DFT results

[rev-vdW-DF2] CH2CHO* → CHCHO* + H* on Cu(111) (remark: this method missed its lab check): activation energy from the adsorbed reactant = 1.11 eV
[RPBE//rev-vdW-DF2] CH3N(C)CH2(ads) → CH3NC(ads) + CH2(ads) on Mo(110): activation energy from the adsorbed reactant = 0.60 eV
[r2SCAN+rVV10//rev-vdW-DF2] BNB* → BN* + B* on Ru(0001) (remark: the same calculation in rev-vdW-DF2 missed its lab check): activation energy from the adsorbed reactant = 1.65 eV
[optB88-vdW//rev-vdW-DF2] CH2NH* → CHNH* + H* on N/Ti-terminated TiN(100) (remark: the same calculation in rev-vdW-DF2 missed its lab check): activation energy from the adsorbed reactant = 1.22 eV, transition-state energy relative to the gas-phase reactant = 0.12 eV
[optB88-vdW//rev-vdW-DF2] CH(ads) → C(ads) + H(ads) on Rh(111) (remark: the same calculation in rev-vdW-DF2 missed its lab check): activation energy from the adsorbed reactant = 1.09 eV
[optB88-vdW//rev-vdW-DF2] reaction AlH(N(CH3)3)* → Al(N(CH3)3)* + H* on Al-terminated Al3Ti(110) (remark: the same calculation in rev-vdW-DF2 missed its lab check; the saddle has no imaginary mode on a rigid slab): activation energy from the adsorbed reactant = 0.49 eV
[r2SCAN+rVV10//rev-vdW-DF2] reaction P2* → 2 P* on Si-terminated C54-TiSi2(111) (remark: the same calculation in rev-vdW-DF2 missed its lab check): activation energy from the adsorbed reactant = 0.37 eV
[RPBE//rev-vdW-DF2] the reaction AlH2F* → AlH2* + F* on Al/Ni-terminated NiAl(110): activation energy from the adsorbed reactant = 0.73 eV, transition-state energy relative to the gas-phase reactant = -0.68 eV
[rev-vdW-DF2] CH2CHC* → CHCHC* + H* on the Mo/Si-terminated (110) surface of tetragonal MoSi2 (remark: this method missed its lab check): activation energy from the adsorbed reactant = 1.05 eV
[optB88-vdW//rev-vdW-DF2] SiHI3* → SiHI2* + I* on Co/Si-terminated CoSi(100) (remark: the same calculation in rev-vdW-DF2 missed its lab check; an adsorbate has partly split; the barrier may be too low, as DFT didn't follow the whole path; it probably has a faster way to split): activation energy from the adsorbed reactant = 0.25 eV
[RPBE//rev-vdW-DF2] bond cleavage in Ta(NH2)F2* yielding Ta(NH)F2* + H* on ε-TaN(10-11) terminated by N atoms: activation energy from the adsorbed reactant = 1.22 eV
[rev-vdW-DF2] reaction AlH(Cp)* → Al(Cp)* + H* on Al/Co-terminated CoAl(110) (remark: this method missed its lab check): activation energy from the adsorbed reactant = 0.01 eV
[RPBE//rev-vdW-DF2] Ir(CH2CHCH2)(CO)2(ads) → Ir(CH2CHCH2)(CO)(ads) + CO(ads) on Ir(111): activation energy from the adsorbed reactant = 0.19 eV
[RPBE//rev-vdW-DF2] transfer of one oxygen atom from adsorbed CO2 to the Mo/N-terminated β-Mo2N(001) surface to leave adsorbed CO (remark: the barrier may be too low, as DFT didn't follow the whole path): activation energy from the adsorbed reactant = 0.64 eV, transition-state energy relative to the gas-phase reactant = -0.31 eV
[r2SCAN+rVV10//rev-vdW-DF2] surface reaction SiI2(a) → SiI(a) + I(a) on the Si termination of TiSi(210) (unit cell axes b < c < a) (remark: the same calculation in rev-vdW-DF2 missed its lab check; a bond is so stretched that an adsorbate may be little more than its pieces): activation energy from the adsorbed reactant = 0.17 eV
[rev-vdW-DF2] reaction RuCl* → Ru* + Cl* on Al-terminated RuAl(100) precovered with 5.6 CH3 per nm², slab cell with a surface area of 1.07 nm² (remark: this method missed its lab check on clean surfaces' barriers): activation energy from the adsorbed reactant = 0.07 eV, activation energy of the reverse reaction from the separately adsorbed products = 0.28 eV, change in transition-state energy from the clean surface, with both energies relative to the gas = -0.06 eV